silicon (Fd-3m, cubic), ordered alloy with tin at a site fraction x = 1/16 on the silicon sublattice, electrically neutral F-43m cell of Si15Sn, tensile test along [111], fully relaxed apart from the imposed strain; r2SCAN (remark: not checked against measurements; earlier instabilities weren't tested); ideal tensile strength (first peak of the true stress): 19.1 GPa; engineering tensile strain at the peak stress: 17.5 %; change in the ideal tensile strength from the pure host's: -10.5 %
AlN (P63mc), ordered alloy with Sb on 1 of 8 N sites, wurtzite structure, neutral Al8N7Sb cell of symmetry P3m1, in tension along [0001], other stresses relaxed; HSE06 on r2SCAN geometries (remark: not checked against measurements; earlier instabilities weren't tested); ideal tensile strength (estimated at r2SCAN's peak strain): 22.0 GPa
Re substituting for Mo at the Σ3 (111)[1-10] symmetric tilt grain boundary in bcc Mo, 0 K tensile test normal to the grain boundary with no lateral cell relaxation, one Re atom for every 0.17 nm² of boundary, 30-site bicrystal model measuring 4.5 Å in its narrowest direction with a boundary every 14 Å; PBEsol (remark: not checked against measurements; usually a few % past an instability); ideal tensile strength (the highest normal stress): 37.7 GPa
gallium arsenide (F-43m, cubic), ordered alloy with aluminum at a site fraction x = 1/8 on the gallium sublattice, electrically neutral F-43m cell of Ga7AlAs8, tensile test along [111], fully relaxed apart from the imposed strain; HSE06 on r2SCAN geometries (remark: not checked against measurements; a rough estimate, from a coarse k-mesh; earlier instabilities weren't tested); ideal tensile strength (estimated at r2SCAN's peak strain): 13.1 GPa